{"formula": "AsInSeZn", "sg": "R3m, #160", "case": "+3% (0001) biaxial strain", "xc": "hybrid DFT (HSE06)", "calculated Eg^dir [eV]": 0.980, "median photon energy of the optical transitions [eV]": 4.978, "strain-induced change in total energy [meV per atom]": 16.66, "average in-plane stress (σxx + σyy)/2 (tensile > 0) [GPa]": 3.202}
{"formula": "GaHfNaTe4", "sg": "Cm, #8", "xc": "DFT (r2SCAN)", "remark": "doubtful: the gap is so narrow that the bands may be crossed or inverted", "calculated Eg^dir [eV]": 0.596}
{"formula": "Sr2ZnAsPO8", "sg": "R3m", "xc": "DFT (r2SCAN)", "calculated Eg^dir [eV]": 2.972}
{"formula": "As2C2Te3", "sg": "Pnma, #62", "xc": "hybrid DFT (HSE06)", "calculated Eg^dir [eV]": 0.650}
{"formula": "Na3Se4Ta", "sg": "I-42m, #121", "case": "at the lattice parameters of Na3TaS4", "xc": "hybrid DFT (HSE06)", "calculated Eg^dir [eV]": 3.528, "directional harmonic mean hole mass ⟨1/mh*⟩⁻¹ [m₀]": 1.447}
{"formula": "O8SrTiV2", "sg": "P-3m1, #164", "case": "+2.4% (11-20) biaxial strain", "xc": "hybrid DFT (HSE06)", "calculated Eg^dir [eV]": 3.735, "strain-induced change in total energy [meV per atom]": 6.151, "average in-plane stress (σxx + σyy)/2 (tensile > 0) [GPa]": 2.947}
{"formula": "Cu4GeHg2Se8Sn", "sg": "Amm2, #38", "xc": "hybrid DFT (HSE06)", "calculated Eg^dir [eV]": 0.401}
{"formula": "Al2In5Sb7", "sg": "I-4m2, #119", "xc": "DFT (PBEsol)", "remark": "doubtful: the gap is so narrow that the bands may be crossed or inverted", "calculated Eg^dir [eV]": 0.067}
{"formula": "CS2", "sg": "Pa-3, #205", "case": "+1.6% biaxial strain parallel to (001), zero out-of-plane strain", "xc": "HSE06+D3", "calculated Eg^dir [eV]": 4.530, "strain-induced change in total energy [meV per atom]": 0.128, "average in-plane stress (σxx + σyy)/2 (tensile > 0) [GPa]": 0.098}
{"formula": "PtSeO4", "sg": "Cmcm", "case": "at 5 GPa", "xc": "GW (G₀W₀@HSE06)", "calculated Eg^dir [eV]": 2.077}
{"formula": "SSe", "sg": "P1, #1", "case": "+3% (001) biaxial strain", "xc": "DSH", "calculated Eg^dir [eV]": 3.726}
{"formula": "C6H3I2NO3", "sg": "P-1, #2", "xc": "optB88-vdW", "calculated Eg^dir [eV]": 1.769}
{"formula": "LaF3", "sg": "P63/mmc", "xc": "hybrid DFT (HSE06)", "calculated Eg^dir [eV]": 9.481, "directional harmonic mean hole mass ⟨1/mh*⟩⁻¹ [m₀]": 1.225, "observed": "LaF3 (P-3c1): band gap = 9.7 eV"}
{"formula": "H8Si", "sg": "I-4m2, #119", "case": "P = 1 GPa", "xc": "HSE06+D3", "calculated Eg^dir [eV]": 8.486, "directional harmonic mean hole mass ⟨1/mh*⟩⁻¹ [m₀]": 2.363}
{"formula": "CuLuO3", "sg": "Pbcm, #57", "xc": "TASK", "calculated Eg^dir [eV]": 1.278}
{"formula": "AlGaSSeTe", "sg": "P1, #1", "case": "-1% (100) biaxial strain", "xc": "hybrid DFT (HSE06)", "calculated Eg^dir [eV]": 2.867, "median photon energy of the optical transitions [eV]": 6.073}
{"formula": "Hg3S5SeZn3", "sg": "P1, #1", "xc": "HSEsol", "calculated Eg^dir [eV]": 1.426}
{"formula": "COSe", "sg": "R3m", "xc": "DD-PBE0", "calculated Eg^dir [eV]": 7.464}
{"formula": "Hg2MgSTe2", "sg": "I-4m2, #119", "case": "-0.5% (110) biaxial strain", "xc": "B3PW91", "calculated Eg^dir [eV]": 1.261}
{"formula": "C5H5BrClN", "sg": "Pca21, #29", "xc": "HISS", "calculated Eg^dir [eV]": 4.636}
{"formula": "MoO12W3", "sg": "I4mm, #107", "case": "P = 6 GPa", "xc": "GW (G₀W₀@HSE06)", "calculated Eg^dir [eV]": 1.462}
{"formula": "F2O", "sg": "Pnma, #62", "case": "P = 2 GPa", "xc": "rev-vdW-DF2", "calculated Eg^dir [eV]": 2.151}
{"formula": "Ag2RbTe2Tl", "sg": "P-3m1, #164", "case": "at the lattice parameters of RbKAg2Te2", "xc": "B3PW91", "calculated Eg^dir [eV]": 1.493}
{"formula": "AlAu4Ga3Zr4", "sg": "P-43m, #215", "case": "uniaxial [001] strain of +3%, laterally clamped", "xc": "hybrid DFT (HSE06)", "calculated Eg^dir [eV]": 0.849, "median photon energy of the optical transitions [eV]": 3.010, "strain-induced change in total energy [meV per atom]": 9.941, "longitudinal stress in uniaxial tension (+) or compression (−) [GPa]": 5.093}